DFT results

Formula  Case  Method  Remark  E_b = [n E_adatom/slab − E_cluster/slab − (n − 1) E_slab]/n [eV]  Binding energy per atom relative to free atoms (positive = bound) [eV]
cluster of 2 iridium atoms on the (100) face of silicon (2×1 reconstruction), with one NH2 and one H coadsorbed on every dimer and all NH2 lined up on one side of the row  most stable structure found, including reactions with the surface  HSE06+D3(BJ)//r2SCAN+rVV10  the same calculation in r2SCAN+rVV10 missed its lab check; an atom lies within the surface; it reacts with the surface, and a lower structure may well be missing  0.26  5.96